C₁₀H₁₄CuN₂O₆Se [P1̄, No. 2] by r2SCAN+rVV10 shifted to the HSE06 gap -> optical absorption edge at 1 μm⁻¹ (direct transitions only) 3.46 eV, calculated optical absorption onset relative to Eg 0.01 eV, optical absorption edge at 10 μm⁻¹ (direct transitions only) 4.64 eV, direct contribution to the absorption coefficient at 589 nm 0.00 per μm, ideal solar cell efficiency for a 0.5 μm thick absorber with direct absorption only 0.4 %
Tl₂Zn(H₂P₂O₇)₂·2H₂O [P1̄, No. 2] by r2SCAN shifted to the HSE06 gap with spin–orbit coupling -> optical absorption edge at 1 μm⁻¹ (direct transitions only) 6.10 eV, calculated optical absorption onset relative to Eg 0.06 eV, optical absorption edge at 10 μm⁻¹ (direct transitions only) 6.16 eV, direct contribution to the absorption coefficient at 589 nm 0.00 per μm, ideal solar cell efficiency for a 0.5 μm thick absorber with direct absorption only 0.0 %
C12H18Dy2N2NiO20 [P-1] by r2SCAN+U+rVV10 shifted to the HSE06 gap (remark: 4f levels left out) -> optical absorption edge at 1 μm⁻¹ (direct transitions only) 5.49 eV, calculated optical absorption onset relative to Eg 0.94 eV, optical absorption edge at 10 μm⁻¹ (direct transitions only) 6.49 eV, direct contribution to the absorption coefficient at 589 nm 0.00 per μm, ideal solar cell efficiency for a 0.5 μm thick absorber with direct absorption only 0.0 %
Cs₂Ag₂PbF₆ [C2/m, No. 12] by r2SCAN shifted to the HSE06 gap -> optical absorption edge at 1 μm⁻¹ (direct transitions only) 4.42 eV, calculated optical absorption onset relative to Eg 0.14 eV, optical absorption edge at 10 μm⁻¹ (direct transitions only) 4.55 eV, direct contribution to the absorption coefficient at 589 nm 0.00 per μm, ideal solar cell efficiency for a 0.5 μm thick absorber with direct absorption only 0.0 %
CsScVBr₆ [P312, No. 149] by r2SCAN+U+rVV10 shifted to the HSE06 gap -> optical absorption edge at 1 μm⁻¹ (direct transitions only) 3.30 eV, calculated optical absorption onset relative to Eg 0.08 eV, optical absorption edge at 10 μm⁻¹ (direct transitions only) 3.40 eV, direct contribution to the absorption coefficient at 589 nm 0.00 per μm, ideal solar cell efficiency for a 0.5 μm thick absorber with direct absorption only 1.3 %
α-cristobalite GeO₂ by r2SCAN shifted to the HSE06 gap -> optical absorption edge at 1 μm⁻¹ (direct transitions only) 5.90 eV, calculated optical absorption onset relative to Eg 0.45 eV, optical absorption edge at 10 μm⁻¹ (direct transitions only) 6.31 eV, direct contribution to the absorption coefficient at 589 nm 0.00 per μm, ideal solar cell efficiency for a 0.5 μm thick absorber with direct absorption only 0.0 %
La₂Ga₄O₉ [Pbam, No. 55] by r2SCAN shifted to the HSE06 gap -> optical absorption edge at 1 μm⁻¹ (direct transitions only) 4.59 eV, calculated optical absorption onset relative to Eg 0.09 eV, optical absorption edge at 10 μm⁻¹ (direct transitions only) 5.40 eV, direct contribution to the absorption coefficient at 589 nm 0.00 per μm, ideal solar cell efficiency for a 0.5 μm thick absorber with direct absorption only 0.0 %
NdGaO₃ [Pnma, No. 62] by r2SCAN shifted to the HSE06 gap (remark: 4f levels left out) -> optical absorption edge at 1 μm⁻¹ (direct transitions only) 5.71 eV, calculated optical absorption onset relative to Eg 0.11 eV, optical absorption edge at 10 μm⁻¹ (direct transitions only) 6.25 eV, direct contribution to the absorption coefficient at 589 nm 0.00 per μm, ideal solar cell efficiency for a 0.5 μm thick absorber with direct absorption only 0.0 %
CaIn₂As₂O₇ [R32, No. 155] by r2SCAN shifted to the HSE06 gap -> optical absorption edge at 1 μm⁻¹ (direct transitions only) 4.34 eV, calculated optical absorption onset relative to Eg 0.16 eV, optical absorption edge at 10 μm⁻¹ (direct transitions only) 4.51 eV, direct contribution to the absorption coefficient at 589 nm 0.00 per μm, ideal solar cell efficiency for a 0.5 μm thick absorber with direct absorption only 0.0 %
C₅H₅AgN₂O₄ [C2/c, No. 15] by r2SCAN+rVV10 shifted to the HSE06 gap -> optical absorption edge at 1 μm⁻¹ (direct transitions only) 4.42 eV, calculated optical absorption onset relative to Eg 0.43 eV, optical absorption edge at 10 μm⁻¹ (direct transitions only) 4.96 eV, direct contribution to the absorption coefficient at 589 nm 0.00 per μm, ideal solar cell efficiency for a 0.5 μm thick absorber with direct absorption only 0.0 %
Fr₃ZnH₅ [I4/mcm, No. 140] by r2SCAN shifted to the HSE06 gap -> optical absorption edge at 1 μm⁻¹ (direct transitions only) 3.41 eV, calculated optical absorption onset relative to Eg 0.08 eV, optical absorption edge at 10 μm⁻¹ (direct transitions only) 4.68 eV, direct contribution to the absorption coefficient at 589 nm 0.00 per μm, ideal solar cell efficiency for a 0.5 μm thick absorber with direct absorption only 1.5 %
Tl₃(CO₃)F [P6₃/m, No. 176] by r2SCAN shifted to the HSE06 gap -> optical absorption edge at 1 μm⁻¹ (direct transitions only) 4.00 eV, calculated optical absorption onset relative to Eg 0.43 eV, optical absorption edge at 10 μm⁻¹ (direct transitions only) 4.23 eV, direct contribution to the absorption coefficient at 589 nm 0.00 per μm, ideal solar cell efficiency for a 0.5 μm thick absorber with direct absorption only 0.0 %
KTi₂H₂F₁₁ [P1̄, No. 2] by r2SCAN shifted to the HSE06 gap -> optical absorption edge at 1 μm⁻¹ (direct transitions only) 6.95 eV, calculated optical absorption onset relative to Eg 0.12 eV, optical absorption edge at 10 μm⁻¹ (direct transitions only) 7.30 eV, direct contribution to the absorption coefficient at 589 nm 0.00 per μm, ideal solar cell efficiency for a 0.5 μm thick absorber with direct absorption only 0.0 %
AgZnScF₆ [P3̄1c, No. 163] by r2SCAN shifted to the HSE06 gap -> optical absorption edge at 1 μm⁻¹ (direct transitions only) 5.57 eV, calculated optical absorption onset relative to Eg 0.82 eV, optical absorption edge at 10 μm⁻¹ (direct transitions only) 6.40 eV, direct contribution to the absorption coefficient at 589 nm 0.00 per μm, ideal solar cell efficiency for a 0.5 μm thick absorber with direct absorption only 0.0 %
Cs4I3Cl [Cmmm] by r2SCAN+rVV10 shifted to the HSE06 gap -> optical absorption edge at 1 μm⁻¹ (direct transitions only) 5.02 eV, calculated optical absorption onset relative to Eg 0.11 eV, optical absorption edge at 10 μm⁻¹ (direct transitions only) 5.48 eV, direct contribution to the absorption coefficient at 589 nm 0.00 per μm, ideal solar cell efficiency for a 0.5 μm thick absorber with direct absorption only 0.0 %
Li5BS4 [Pmmn] by r2SCAN shifted to the HSE06 gap -> optical absorption edge at 1 μm⁻¹ (direct transitions only) 4.67 eV, calculated optical absorption onset relative to Eg 0.37 eV, optical absorption edge at 10 μm⁻¹ (direct transitions only) 5.18 eV, direct contribution to the absorption coefficient at 589 nm 0.00 per μm, ideal solar cell efficiency for a 0.5 μm thick absorber with direct absorption only 0.0 %